Relaxed structures from a DFT study of K on Al's site in InAlP2 (P-4m2)

They can include metastable forms and reference structures, such as a clean host or a free molecule. Learned potentials proposed many of the starting structures, and made any amorphous part.

A periodic cell (Al23In24KP48, charge +2, atomic moments summing to 1 μB), relaxed in r2SCAN with forces of up to 0.10 eV/Å left:
96
Lattice="0 8.0328 11.3876 8.0328 -12.0491 0 8.0328 12.0491 0" pbc="T T T"
In 8.086 -11.566 0.048
In 8.038 -4.17 0.033
In 12.045 -4.037 0.011
In 8.067 -0.028 0.03
In 3.948 4.003 0
In 8.015 4.069 -0.001
In 8.03 8.185 0.026
P 8.018 -6.314 1.494
P 8.048 -2.083 1.532
P 4.059 -2.039 1.52
P 7.987 2.028 1.528
P 11.86 2.023 1.487
P 12.033 6.012 1.55
P 8.021 6.098 1.525
P 8.036 10.291 1.505
P 12.045 -2.012 1.551
P 4.181 1.911 1.571
P 3.997 5.993 1.567
P 2.399 0.858 2.162
Al 6.018 -6.051 2.807
Al 9.994 -5.96 2.811
Al 6.05 -2.05 2.834
Al 10.038 -1.983 2.842
Al 6.027 6.041 2.837
Al 10.015 6.02 2.83
Al 10.05 9.992 2.779
Al 6.037 10.072 2.791
Al 9.92 2.027 2.858
K 8.266 -9.513 3.018
Al 6.112 1.984 2.953
Al 13.252 2.059 3.287
P 6.042 -4.058 4.122
P 10.029 -3.978 4.138
P 2.165 -0.063 4.138
P 10.053 0.023 4.144
P 14.069 0.054 4.125
P 10.031 8.018 4.109
P 6.041 8.067 4.103
P 6.09 -0.047 4.16
P 6.03 4.037 4.16
P 10.019 4.026 4.15
P 13.96 4.072 4.258
P 2.008 4.442 4.499
In 12.044 8.027 5.65
In 8.027 -3.976 5.692
In 8.075 -0.012 5.737
In 12.03 0.001 5.742
In 8.031 4.027 5.722
In 4.037 8.023 5.651
In 8.034 8.038 5.667
In 8.054 12.112 5.696
In 4.142 0.02 5.752
In 4.115 4.056 5.805
In 11.927 4.08 5.822
In 15.968 4.132 5.912
P 8.055 6.045 7.235
P 4.053 10.021 7.211
P 12.035 10.023 7.207
P 8.062 10.073 7.188
P 8.037 -2.009 7.272
P 4.022 2.022 7.28
P 8.036 2.01 7.251
P 12.029 2.016 7.28
P 4.05 6.09 7.305
P 12.036 6.094 7.303
P 8.018 14.077 7.282
P 8.011 -5.898 7.353
Al 5.98 -2.024 8.519
Al 10.088 -2.025 8.508
Al 6.055 10.075 8.505
Al 10.047 10.059 8.526
Al 6.042 2.01 8.558
Al 10.017 2.008 8.572
Al 6.081 6.025 8.552
Al 10.021 6.044 8.581
Al 2.022 6.061 8.591
Al 14.031 6.076 8.625
Al 5.994 14.065 8.589
Al 10.036 14.084 8.57
P 5.981 -0.019 9.796
P 10.022 -0.036 9.813
P 6.053 4.007 9.843
P 6.14 8.059 9.777
P 10.045 8.063 9.843
P 10.013 12.06 9.824
P 2.005 4.042 9.855
P 10.035 4.009 9.86
P 14.059 4.037 9.861
P 2.035 8.071 9.858
P 14.087 8.081 9.881
P 5.992 12.039 9.86
In 7.982 -0.469 11.278
In 4.128 7.936 11.265
In 12.029 12.096 11.349
In 4.037 3.988 11.369
In 12.064 7.999 11.372

A periodic cell (Al23In24KP48, charge -1, atomic moments summing to 0.5 μB), relaxed in r2SCAN:
96
Lattice="0 8.0328 11.3876 8.0328 -12.0491 0 8.0328 12.0491 0" pbc="T T T"
In 4.007 -4.021 0.007
In 8.023 -4.018 0.009
In 12.055 -4.016 0.009
In 4.039 0.027 0.015
In 8.02 -0.005 0.009
In 12.05 -0.003 0.008
In 16.028 0.025 0.008
In 8.038 8.025 0.004
P 7.805 -10.013 1.422
P 4.225 2.042 1.43
P 8.086 2.004 1.539
P 11.984 2.003 1.542
P 8.025 6 1.538
P 12.048 6.001 1.539
P 8.031 -6.011 1.555
P 3.995 -2.013 1.573
P 8.021 -2.008 1.562
P 12.055 -2.005 1.561
P 4.012 6.041 1.553
P 8.041 10.035 1.565
Al 6.022 -6.035 2.843
Al 6.072 2.028 2.781
Al 10.034 1.978 2.849
Al 13.997 2.025 2.784
Al 10.034 5.897 2.821
Al 6.016 6.013 2.844
Al 10.038 -5.947 2.878
Al 6.01 -2.02 2.865
Al 10.036 -1.977 2.852
Al 10.033 9.779 2.854
Al 6.029 10.027 2.865
K 1.99 1.465 3.178
P 6.029 0.01 4.129
P 14.049 0.007 4.132
P 6.023 4.013 4.136
P 14.056 4.012 4.133
P 6.024 -4.028 4.154
P 10.038 -3.943 4.154
P 10.041 -0.001 4.161
P 10.039 3.949 4.155
P 2.013 4.201 4.157
P 10.034 7.828 4.175
P 6.017 8.019 4.157
P 10.04 11.175 4.742
In 8.077 -7.955 5.645
In 8.038 -4.021 5.71
In 8.028 -0.009 5.707
In 12.05 -0.009 5.71
In 8.018 3.996 5.682
In 12.06 3.995 5.681
In 3.975 4.096 5.653
In 4.003 8.029 5.712
In 8.015 7.987 5.715
In 12.056 7.989 5.711
In 4.146 -0.054 5.818
In 7.897 11.982 5.828
P 8.024 2.004 7.247
P 12.05 2.005 7.249
P 3.998 2.05 7.204
P 8.044 14.099 7.199
P 8.016 -6.014 7.276
P 8.031 -2.014 7.263
P 4.025 6.039 7.281
P 8.032 5.98 7.255
P 12.036 5.98 7.251
P 4.004 10.034 7.266
P 7.984 9.95 7.335
P 12.08 9.959 7.321
Al 5.997 2.015 8.518
Al 10.035 1.996 8.548
Al 6.029 6.002 8.547
Al 10.034 6 8.55
Al 14.039 6.003 8.54
Al 6.045 14.069 8.515
Al 10.035 14.055 8.522
Al 6.051 -2.044 8.594
Al 10.032 -2.009 8.572
Al 2.002 6.041 8.559
Al 5.98 10.002 8.601
Al 10.034 10.014 8.573
P 6.008 0.016 9.795
P 10.038 0.007 9.85
P 2.007 4.011 9.831
P 6.013 4.001 9.843
P 10.039 4.003 9.85
P 14.063 4.007 9.841
P 6.027 7.976 9.844
P 14.038 7.98 9.835
P 10.038 12.049 9.819
P 6.035 12.07 9.792
P 2.002 8.033 9.87
P 10.036 8.001 9.851
In 8.003 0.015 11.379
In 8.018 12.034 11.365
In 12.057 12.033 11.367
In 4.042 12.066 11.378

A periodic cell (Al23In24KP48, charge +1, atomic moments summing to 0.5 μB), relaxed in r2SCAN with forces of up to 0.16 eV/Å left:
96
Lattice="0 8.0328 11.3876 8.0328 -12.0491 0 8.0328 12.0491 0" pbc="T T T"
In 8.069 -11.56 0.026
In 8.033 -4.18 0.049
In 12.039 -4.047 0.023
In 8.053 -0.029 0.035
In 3.94 4.013 0.026
In 8.026 8.186 0.032
P 8.018 -6.3 1.523
P 4.058 -2.052 1.517
P 8.037 -2.081 1.534
P 7.974 2.031 1.528
P 11.848 2.017 1.477
P 12.033 6.013 1.548
P 8.013 6.094 1.531
P 8.026 10.298 1.508
P 12.038 -2.014 1.552
P 4.193 1.899 1.56
P 3.982 5.999 1.588
P 2.433 0.824 2.168
Al 6.012 -6.066 2.818
Al 6.041 -2.054 2.842
Al 10.028 -1.992 2.848
Al 6.016 6.03 2.844
Al 10.013 6.015 2.828
Al 10.048 9.996 2.78
Al 6.027 10.075 2.802
Al 9.998 -6.049 2.916
Al 9.909 2.021 2.855
K 8.159 -9.744 2.969
Al 6.103 1.99 2.963
Al 13.209 2.065 3.301
P 6.035 -4.06 4.132
P 10.023 -3.985 4.125
P 2.155 -0.077 4.146
P 10.039 0.019 4.146
P 14.03 0.045 4.147
P 10.024 4.019 4.147
P 10.024 8.014 4.107
P 6.022 8.064 4.108
P 6.075 -0.05 4.169
P 6.016 4.035 4.177
P 2.052 4.086 4.215
P 13.992 4.052 4.256
In 8.037 -3.991 5.696
In 8.063 -0.016 5.739
In 8.023 4.019 5.713
In 3.999 4.087 5.739
In 4.01 8.015 5.66
In 8.021 8.033 5.664
In 12.035 8.024 5.652
In 8.04 12.123 5.712
In 4.125 0.03 5.767
In 12.004 -0.006 5.759
In 0.09 4.147 5.776
In 11.957 4.069 5.805
P 8.045 6.038 7.235
P 4.043 10.015 7.226
P 12.024 10.02 7.213
P 8.046 10.068 7.189
P 8.006 -5.94 7.317
P 8.03 -2.015 7.272
P 8.034 2.008 7.256
P 12.026 2.017 7.285
P 4.014 2.053 7.269
P 4.034 6.077 7.298
P 12.03 6.078 7.296
P 8.018 14.117 7.255
Al 5.975 -2.023 8.519
Al 10.078 -2.025 8.518
Al 6.027 2.014 8.549
Al 6.055 6.021 8.541
Al 6.044 10.071 8.519
Al 10.031 10.053 8.528
Al 10.016 2.004 8.58
Al 10.014 6.035 8.576
Al 2.007 6.059 8.571
Al 14.04 6.06 8.597
Al 6.009 14.073 8.576
Al 10.025 14.083 8.554
P 5.983 -0.016 9.797
P 10.018 -0.037 9.826
P 6.055 4.008 9.844
P 6.129 8.049 9.781
P 10.03 8.055 9.842
P 10.008 12.06 9.82
P 1.994 4.042 9.852
P 10.028 4.009 9.863
P 14.05 4.037 9.863
P 2.019 8.062 9.85
P 14.077 8.071 9.864
P 5.98 12.046 9.86
In 7.978 -0.431 11.311
In 4.112 7.933 11.267
In 12.026 12.095 11.345
In 4.03 3.983 11.361
In 12.055 7.989 11.362
In 8.007 12.103 11.383

A periodic cell (Al23In24KP48, charge +3, atomic moments summing to 0.5 μB), relaxed in r2SCAN with forces of up to 0.11 eV/Å left:
96
Lattice="0 8.0328 11.3876 8.0328 -12.0491 0 8.0328 12.0491 0" pbc="T T T"
In 8.026 4.044 0.006
In 8.04 8.144 0.042
In 8.074 -11.593 0.128
In 8.081 -0.016 0.051
P 7.978 -6.334 1.408
P 4.083 -2.07 1.522
P 8.05 -2.139 1.547
P 12.078 -2.064 1.546
P 11.887 2.017 1.508
P 4.063 5.949 1.486
P 8.033 6.065 1.538
P 8.044 10.243 1.519
P 4.145 1.898 1.585
P 8.003 2.02 1.565
P 12.053 5.981 1.551
P 2.389 0.758 2.136
Al 10.017 -6.039 2.529
Al 10.059 -1.636 2.595
Al 6.032 -6.074 2.81
Al 6.045 6.011 2.845
Al 10.034 6.001 2.828
Al 6.069 10.043 2.824
Al 10.07 9.961 2.781
Al 6.044 -2.067 2.869
Al 9.953 2.06 2.883
Al 6.089 1.976 2.956
K 0.664 2.838 3.102
Al 13.467 2.037 3.158
P 6.062 -4.085 4.131
P 2.166 -0.093 4.135
P 14.099 0.022 4.119
P 6.04 8.034 4.115
P 10.046 7.992 4.108
P 6.085 -0.058 4.16
P 10.068 0.048 4.189
P 6.004 4.025 4.173
P 10.033 4.034 4.175
P 14.045 4.04 4.228
P 10.043 -4.785 4.516
P 1.998 5.031 4.659
In 8.046 -0.03 5.744
In 12.093 -0.01 5.74
In 8.025 4.019 5.72
In 8.055 8.021 5.666
In 12.049 8.006 5.655
In 8.075 12.103 5.683
In 7.952 -4.056 5.8
In 4.137 0.006 5.755
In 11.982 4.045 5.79
In 4.107 4.146 5.845
In 4.142 7.952 5.776
In 15.956 4.217 5.977
P 4.001 2.043 7.237
P 8.038 1.998 7.242
P 8.063 6.033 7.238
P 4.054 10.009 7.22
P 12.039 10.004 7.208
P 8.076 10.06 7.179
P 8.052 14.091 7.242
P 8.054 -2.028 7.268
P 12.047 1.996 7.273
P 12.057 6.063 7.293
P 7.966 -5.91 7.505
P 4.106 6.074 7.452
Al 5.972 -2.044 8.525
Al 10.089 -2.049 8.525
Al 6.034 2.008 8.528
Al 10.05 10.039 8.529
Al 6.079 10.053 8.499
Al 10.023 1.976 8.555
Al 6.136 6.012 8.616
Al 10.036 6.028 8.558
Al 6.021 14.056 8.566
Al 10.044 14.076 8.567
Al 2.027 6.059 8.667
Al 13.989 6.061 8.694
P 9.994 -0.06 9.816
P 5.97 -0.025 9.764
P 10.048 3.991 9.826
P 6.164 8.057 9.812
P 6.025 12.02 9.835
P 10.013 12.046 9.817
P 2.012 4.014 9.879
P 6.06 3.978 9.851
P 14.074 4.005 9.874
P 10.051 8.036 9.851
P 2.022 8.076 9.912
P 14.09 8.081 9.922
In 7.934 -0.506 11.279
In 4.14 7.918 11.276
In 3.965 11.974 11.322
In 12.031 12.073 11.336
In 8.057 3.839 11.365
In 4.049 3.956 11.38
In 12.047 3.955 11.351
In 12.065 8.018 11.376

A periodic cell (Al11In12KP24, charge -2), relaxed in r2SCAN:
48
Lattice="-4.0164 -8.0328 -5.6938 4.0164 -8.0328 5.6938 -8.0328 4.0164 5.6938" pbc="T T T"
Al -6.154 -6.041 -2.905
Al -1.984 -10.082 -2.797
P -2.059 -12.1 -1.623
P -6.003 -4.06 -1.606
P -6.013 -8.008 -1.526
P -2.009 -3.806 -1.394
P -2 -8.395 -1.28
In -3.996 -12.055 0.019
In -0.097 -12.029 -0.039
In -8.019 -8.009 0.021
In -7.97 -4.03 -0.036
In -4.025 -3.946 0.022
In -0.013 -3.934 0.032
In -4.022 -8.053 0.065
In 0.029 -8.077 0.052
P -7.487 -1.985 1.246
P -0.434 -14.053 1.309
P 0.011 -6 1.502
P -4.077 -10.071 1.616
P -0.001 -10.086 1.583
P -8.011 -6.007 1.581
P -4.01 -5.995 1.56
P -3.883 -1.966 1.613
P 0.074 -1.944 1.584
K -9.971 -2.151 2.636
Al -2.026 -10.053 2.844
Al -1.97 -5.99 2.804
Al 1.979 -6.045 2.822
Al -6.06 -10.058 2.906
Al 1.954 -10.043 2.903
Al -6.001 -6.011 2.869
Al -5.882 -1.973 2.853
Al -1.903 -1.979 2.877
P -1.984 -7.989 4.064
P 1.931 -8.021 4.077
P -1.983 -4.007 4.144
P -6.066 -12.053 4.199
P -6.045 -8.024 4.171
P -6.003 -3.994 4.157
P -6.025 0.016 4.181
In -3.962 -7.99 5.653
In -0.025 -8.035 5.703
In 3.897 -8.036 5.654
In -3.996 -4.016 5.703
P -4.081 -6.016 7.262
P -0.156 -6.026 7.258
P -4.021 -2.003 7.257
Al -2.101 -6.018 8.574

A periodic cell (Al23In24KP48, charge -2), relaxed in r2SCAN:
96
Lattice="0 8.0328 11.3876 8.0328 -12.0491 0 8.0328 12.0491 0" pbc="T T T"
In 7.982 -8.037 0
In 16.029 0.006 0.032
P 4.417 2.023 1.245
P 7.864 -10.03 1.462
P 8.024 -5.996 1.537
P 3.98 -2.038 1.55
P 8.012 -1.992 1.531
P 12.035 -1.994 1.531
P 8.126 2.013 1.524
P 12.007 2.014 1.517
P 8.017 5.996 1.52
P 12.041 6.002 1.518
P 3.996 6.057 1.535
P 8.022 9.998 1.547
Al 6.014 -6.022 2.829
Al 5.997 -2.008 2.832
Al 10.021 -1.914 2.827
Al 6.11 2.011 2.761
Al 10.065 2.001 2.825
Al 14.01 2.011 2.771
Al 10.029 5.915 2.812
Al 6.007 6.021 2.825
Al 6.01 10.033 2.838
Al 10.026 -5.838 2.863
Al 10.012 9.845 2.882
K 2.229 1.923 3.1
P 6.013 -4.015 4.136
P 10.032 -3.851 4.143
P 5.998 0.008 4.112
P 14.033 0.001 4.118
P 6.006 4.009 4.109
P 10.038 3.961 4.133
P 14.038 4.018 4.114
P 10.035 7.845 4.136
P 6.014 8.025 4.138
P 10.026 0.042 4.153
P 1.99 4.481 4.322
P 10 11.478 4.446
In 8.014 -7.945 5.674
In 8.029 -4.013 5.692
In 4.016 -0.089 5.724
In 7.993 -0.007 5.677
In 12.047 -0.01 5.688
In 8.013 4.004 5.651
In 12.048 4.014 5.669
In 4.002 4.109 5.693
In 4 8.039 5.696
In 8.035 8.032 5.688
In 12.03 8.03 5.689
In 7.968 11.974 5.73
P 8.019 -2.004 7.247
P 3.988 2.019 7.167
P 8.014 2.01 7.22
P 12.036 2.012 7.224
P 8.036 5.995 7.211
P 12.033 6.008 7.229
P 8.039 14.084 7.16
P 7.987 -5.988 7.286
P 4.033 6.067 7.296
P 3.997 10.043 7.258
P 7.969 9.985 7.306
P 12.081 9.984 7.307
Al 5.98 2.009 8.483
Al 10.022 2.002 8.525
Al 1.987 6.043 8.546
Al 6.05 6.015 8.523
Al 10.027 6.013 8.52
Al 14.02 6.036 8.544
Al 10.024 10.025 8.53
Al 6.049 14.08 8.466
Al 10.027 14.06 8.484
Al 6.036 -2.038 8.581
Al 10.022 -2.006 8.557
Al 5.984 10.009 8.582
P 6.037 12.099 9.749
P 6.005 0.026 9.78
P 10.015 0.014 9.835
P 1.995 4.007 9.809
P 6.008 4.002 9.802
P 10.027 4.014 9.822
P 14.049 4.014 9.803
P 6.034 7.974 9.813
P 10.027 8.014 9.825
P 14.045 8 9.842
P 10.028 12.055 9.796
P 1.981 8.034 9.854
In 8.005 12.032 11.343
In 12.047 12.04 11.342
In 4.043 12.102 11.329
In 4.003 4.008 11.367
In 8.006 4.023 11.368
In 12.048 4.028 11.365
In 4.028 7.993 11.358
In 8.01 8.049 11.373
In 12.042 8.044 11.369
In 8.017 16.051 11.367

A periodic cell (Al23In24KP48, atomic moments summing to 1 μB), relaxed in r2SCAN:
96
Lattice="0 8.0328 11.3876 8.0328 -12.0491 0 8.0328 12.0491 0" pbc="T T T"
In 12.053 -4.024 0.005
In 4.074 0.049 0.038
In 4.062 3.988 0.037
P 7.338 -10 1.051
P 8.033 -1.997 1.548
P 4.099 2.018 1.542
P 8.041 2.012 1.524
P 11.92 2.01 1.509
P 8.031 6.013 1.533
P 12.051 6.011 1.527
P 8.035 -5.991 1.555
P 4.024 -2.014 1.551
P 12.058 -2.004 1.55
P 4.016 6.034 1.552
P 8.053 10.045 1.559
Al 6.016 -6.029 2.832
Al 10.041 -1.982 2.842
Al 6.036 2.023 2.786
Al 9.98 1.992 2.846
Al 13.854 2.036 2.848
Al 10.038 5.929 2.814
Al 6.022 6.024 2.837
Al 10.068 9.824 2.834
Al 6.028 10.041 2.848
Al 10.049 -5.975 2.879
Al 6.027 -2.017 2.854
K 1.494 1.515 2.864
P 6.036 -4.027 4.142
P 10.043 -3.958 4.139
P 6.059 0.009 4.121
P 10.053 0.003 4.146
P 14.074 0.019 4.126
P 6.03 4.019 4.122
P 10.031 3.972 4.143
P 14.068 4.02 4.135
P 2 4.138 4.131
P 6.028 8.037 4.139
P 10.037 7.875 4.156
P 10.077 11.347 4.622
In 3.978 4.074 5.622
In 8.089 -7.957 5.665
In 8.045 -4.017 5.696
In 8.047 0 5.699
In 12.055 0.003 5.701
In 8.016 4.008 5.679
In 12.048 4.002 5.669
In 4.012 8.035 5.69
In 8.023 8.003 5.697
In 12.062 8.013 5.686
In 4.163 -0.01 5.777
In 7.943 12.003 5.818
P 8.04 -2.009 7.248
P 8.034 2.012 7.241
P 12.06 2.015 7.239
P 4.003 2.063 7.199
P 4.026 6.033 7.242
P 8.028 5.999 7.241
P 12.031 6 7.221
P 4.018 10.04 7.244
P 8.037 14.102 7.211
P 8.02 -6.002 7.271
P 7.998 9.967 7.308
P 12.074 9.99 7.28
Al 6.045 -2.025 8.547
Al 10.043 -2.002 8.543
Al 6.001 2.045 8.495
Al 10.049 2.009 8.533
Al 2.02 6.038 8.535
Al 6.022 6.015 8.53
Al 10.032 6.008 8.528
Al 14.028 5.99 8.51
Al 10.042 10.029 8.549
Al 6.039 14.071 8.527
Al 10.039 14.067 8.513
Al 5.992 10.022 8.582
P 5.985 0.034 9.762
P 10.086 0.008 9.834
P 2.018 4.021 9.821
P 6.026 4.017 9.829
P 10.047 4.013 9.835
P 14.06 4.015 9.841
P 2.055 8.041 9.844
P 6.027 7.998 9.825
P 10.029 8.012 9.824
P 14.002 7.988 9.791
P 6.027 12.068 9.806
P 10.032 12.059 9.801
In 8.025 0.157 11.274
In 16.043 7.933 11.265
In 4.022 4.018 11.378
In 8.034 4.037 11.382
In 8.022 8.036 11.378
In 12.024 8.018 11.38
In 8.025 12.047 11.359
In 12.037 12.057 11.35
In 8.047 16.056 11.377

A periodic cell (Al11In12KP24, atomic moments summing to 1 μB), relaxed in r2SCAN with forces of up to 0.11 eV/Å left:
48
Lattice="-4.0164 -8.0328 -5.6938 4.0164 -8.0328 5.6938 -8.0328 4.0164 5.6938" pbc="T T T"
Al -6.25 -6.005 -2.854
K -2.618 -6.214 -2.723
P -2.041 -12.081 -1.593
P -5.987 -8.001 -1.559
P -5.995 -4.032 -1.558
P -1.97 -3.731 -1.362
P -1.953 -8.572 -1.156
In -8.002 -8.012 0.001
In -4.003 -3.933 0.044
In -4.065 -8.076 0.114
In -7.965 -3.953 0.054
P -0.725 -14.028 1.046
P -3.989 -5.993 1.545
P 0.012 -5.989 1.542
P -4.046 -10.098 1.609
P 0.013 -10.074 1.595
P -7.979 -6.017 1.557
P -7.973 -2.002 1.59
P -3.998 -1.95 1.603
P 0.045 -1.936 1.601
Al -9.989 -6.097 2.81
Al -1.987 -6.022 2.842
Al -6.02 -1.977 2.841
Al -1.981 -1.982 2.848
Al -6.049 -10.055 2.888
Al -2.012 -10.051 2.859
Al 2.009 -10.01 2.855
Al -5.983 -6.024 2.863
P -2.011 -8.031 4.116
P 1.955 -7.997 4.084
P -5.978 -4.005 4.137
P -1.994 -4.001 4.112
P -5.998 -12.044 4.185
P -5.974 -8.035 4.154
P -6.005 0.019 4.17
In -8.029 -7.904 5.587
In -0.016 -8.04 5.679
In -3.978 -4.015 5.689
In -0.012 -4.016 5.683
In -7.987 0.067 5.737
In -3.964 -8.079 5.752
In -7.894 -4.017 5.773
P -4.05 -6.008 7.242
P -0.17 -6.023 7.22
P -3.996 -2.001 7.237
Al -6.012 -2.005 8.503
Al -2.098 -6.012 8.58
In -4.057 -4.106 11.282

A periodic cell (Al23In24KP48, atomic moments summing to 1 μB), relaxed in r2SCAN:
96
Lattice="0 8.0328 11.3876 8.0328 -12.0491 0 8.0328 12.0491 0" pbc="T T T"
In 8.026 -3.992 0.002
In 12.046 -4.012 0.005
In 8.015 0.018 0.003
In 4.049 0.064 0.062
In 4.039 3.984 0.061
P 7.334 -10.007 1.061
P 4.018 -2.015 1.549
P 8.013 2.025 1.538
P 11.892 2.022 1.518
P 8.017 6.022 1.541
P 12.042 6.018 1.538
P 8.032 -5.989 1.563
P 8.022 -1.988 1.552
P 12.045 -1.993 1.553
P 4.036 2.021 1.586
P 4.005 6.048 1.554
P 8.037 10.042 1.561
Al 6.01 -6.022 2.838
Al 10.029 -1.947 2.845
Al 6.001 2.029 2.799
Al 13.832 2.035 2.842
Al 6.007 6.034 2.846
Al 10.026 5.952 2.822
Al 10.057 9.852 2.829
Al 6.014 10.047 2.849
Al 10.046 -5.917 2.879
Al 6.016 -2.011 2.858
Al 9.955 2.016 2.858
K 1.415 1.71 3.008
P 6.026 -4.022 4.148
P 10.029 -3.911 4.148
P 6.046 0.013 4.127
P 14.056 0.024 4.128
P 6.023 4.028 4.135
P 14.064 4.021 4.136
P 6.014 8.045 4.147
P 10.036 0.029 4.154
P 10.023 3.996 4.153
P 2.007 4.279 4.238
P 10.03 7.901 4.161
P 10.061 11.408 4.574
In 8.052 -7.936 5.706
In 8.034 -4.005 5.703
In 8.03 0.008 5.705
In 12.042 0.01 5.705
In 8.011 4.021 5.691
In 12.043 4.013 5.678
In 4.009 4.097 5.674
In 3.999 8.048 5.699
In 8.015 8.013 5.7
In 12.051 8.019 5.693
In 4.139 -0.004 5.771
In 7.935 12 5.811
P 8.024 2.02 7.247
P 12.05 2.021 7.243
P 3.994 2.063 7.21
P 12.021 6.008 7.234
P 8.021 14.099 7.215
P 8 -5.976 7.296
P 8.029 -1.999 7.257
P 8.018 6.015 7.252
P 4.028 6.065 7.276
P 7.987 9.976 7.311
P 12.059 10.003 7.28
P 4.005 10.052 7.254
Al 10.038 2.016 8.538
Al 5.994 2.052 8.504
Al 2.01 6.048 8.549
Al 10.021 6.018 8.54
Al 14.01 6.013 8.532
Al 6.022 14.073 8.537
Al 10.025 14.074 8.52
Al 6.031 -2.009 8.553
Al 10.03 -1.993 8.553
Al 6.021 6.041 8.557
Al 5.981 10.035 8.59
Al 10.03 10.038 8.553
P 5.972 0.045 9.774
P 10.074 0.016 9.844
P 2.007 4.026 9.825
P 6.019 4.028 9.836
P 10.037 4.018 9.841
P 14.052 4.023 9.841
P 10.018 8.025 9.832
P 13.995 8.012 9.808
P 6.005 12.073 9.824
P 10.018 12.066 9.808
P 2.044 8.05 9.855
P 6.014 8.023 9.851
In 8.012 0.152 11.285
In 16.044 7.937 11.287
In 4.014 4.019 11.38
In 12.015 8.032 11.386
In 8.01 12.055 11.368
In 12.024 12.067 11.358
In 8.034 16.06 11.38

A periodic cell (Al11In12KP24, charge -1, atomic moments summing to 0.5 μB), relaxed in r2SCAN with forces of up to 0.13 eV/Å left:
48
Lattice="-4.0164 -8.0328 -5.6938 4.0164 -8.0328 5.6938 -8.0328 4.0164 5.6938" pbc="T T T"
Al -6.082 -6.097 -2.931
Al -1.977 -10.021 -2.747
P -2.056 -12.053 -1.554
P -6.065 -4.104 -1.635
P -2.014 -8.101 -1.491
P -6.059 -8.05 -1.53
P -2.098 -3.243 -0.979
In -8.063 -4.125 -0.068
In -0.081 -12.14 0.027
In -4.006 -8.095 -0.014
In -0.048 -8.114 0.003
In -4.235 -4.008 0.102
In 0.052 -3.94 0.14
P -7.547 -2.091 1.198
P -0.122 -14.098 1.536
P -0.017 -6.043 1.516
P -4.074 -10.083 1.573
P -0.034 -10.098 1.572
P -8.056 -6.066 1.559
P -4.043 -6.066 1.551
P -3.947 -1.982 1.629
P 0.064 -1.948 1.648
Al -2.053 -10.081 2.846
Al -6.05 -6.066 2.845
Al -2.01 -6.014 2.803
Al 1.967 -5.975 2.835
Al -5.956 -2.039 2.847
Al -6.071 -10.075 2.862
Al 1.932 -9.866 2.854
Al -1.95 -2.022 2.892
K -9.663 -1.407 2.982
P -6.098 -12.088 4.14
P -2.011 -8.021 4.059
P -6.051 -4.054 4.136
P -6.081 -8.068 4.154
P 1.948 -7.917 4.156
P -2.034 -4.05 4.153
P -6.092 -0.029 4.15
In -4.004 -8.069 5.611
In -0.073 -8.057 5.703
In 3.956 -8.013 5.722
In -4.062 -4.067 5.697
In -0.03 -4.058 5.713
In -4.048 -0.035 5.697
P -4.107 -6.095 7.249
P -4.055 -2.046 7.242
P -0.117 -6.06 7.261
Al -2.105 -6.055 8.547

A periodic cell (Al11In12KP24, charge -1, atomic moments summing to 0.5 μB), relaxed in r2SCAN:
48
Lattice="-4.0164 -8.0328 -5.6938 4.0164 -8.0328 5.6938 -8.0328 4.0164 5.6938" pbc="T T T"
K -2.528 -6.129 -3.241
Al -6.254 -6.046 -2.835
P -2.07 -12.086 -1.644
P -5.966 -4.064 -1.572
P -5.958 -8.025 -1.538
P -1.946 -3.893 -1.45
P -1.929 -8.264 -1.397
In -3.926 -8.077 0.039
In -7.967 -8.023 0.029
In -3.934 -3.989 0.013
In -7.91 -4.003 0.058
P -0.887 -14.055 0.943
P 0.02 -6.034 1.526
P -7.793 -2.018 1.534
P -4.033 -10.083 1.596
P 0.011 -10.108 1.57
P -7.964 -6.039 1.592
P -3.978 -6.028 1.551
P -3.93 -1.996 1.583
P 0.066 -1.97 1.58
Al -2.004 -10.083 2.842
Al -1.97 -6.031 2.828
Al -6.02 -10.074 2.893
Al 1.987 -10.088 2.881
Al -9.988 -6.038 2.879
Al -5.954 -6.034 2.879
Al -5.915 -2.003 2.863
Al -1.94 -1.992 2.854
P 1.93 -8.051 4.048
P -1.992 -8.046 4.094
P -1.986 -4.017 4.125
P -5.984 -12.057 4.213
P -5.965 -8.06 4.176
P -5.959 -4.025 4.167
P -5.971 -0.004 4.192
In -8.078 -7.913 5.542
In -3.919 -8.078 5.743
In -0.017 -8.064 5.688
In -7.971 -4.066 5.723
In -3.967 -4.04 5.715
In 0.001 -4.017 5.692
In -8.006 0.026 5.717
P -0.177 -6.036 7.226
P -4.046 -6.034 7.269
P -3.981 -2.021 7.26
Al -6.024 -2.035 8.495
Al -2.09 -6.038 8.6
In -4.093 -4.149 11.254

A periodic cell (Al11In12KP24, charge +3, net moment 1 μB), relaxed in HSE06:
48
Lattice="-4.0164 -8.0328 -5.6938 4.0164 -8.0328 5.6938 -8.0328 4.0164 5.6938" pbc="T T T"
Al -6.544 -6.027 -2.644
K -3.176 -5.108 -2.601
P -2.062 -12.135 -1.595
P -1.871 -8.128 -1.564
P -6.039 -8.012 -1.561
P -5.951 -4.011 -1.61
P -2.061 -2.838 -1.028
In -4.021 -7.953 -0.054
In -8.022 -4.16 -0.13
In 0.022 -3.736 0.146
In 0.075 -15.632 0.182
In -4.153 -3.781 0.259
P -0.081 -10.307 1.368
P -4.002 -9.999 1.436
P -0.092 -6.029 1.408
P -8.001 -6.11 1.501
P -3.988 -5.976 1.499
P -7.929 -2.155 1.55
P 0.05 -1.726 1.68
P -4.137 -1.845 1.78
P -9.683 -3.3 2.12
Al -2.017 -10.051 2.745
Al -5.983 -10.076 2.782
Al -9.978 -6.109 2.838
Al -6.018 -6.085 2.803
Al -2.014 -6.042 2.837
Al -2.006 -1.979 2.844
Al -6.08 -2.023 3.049
P -6.086 -12.031 4.122
P -6.062 -8.111 4.081
P -2.038 -8.084 4.092
P -5.994 -4.107 4.131
P -2.005 -4.017 4.067
P -6.12 0.032 4.215
P 2.011 -8.641 4.509
In -8.088 -8.525 5.563
In -4.08 -8.126 5.614
In -3.979 -4.103 5.615
In -0.053 -3.977 5.629
In -0.131 -8.056 5.742
In -7.928 -4.135 5.687
In -4.055 -0.077 5.683
P -4.041 -6.112 7.144
P -0.194 -5.974 7.177
P -4.005 -2.123 7.192
Al -6.102 -5.926 8.217
Al -6.08 -1.747 8.187
Al -2.149 -6.025 8.572
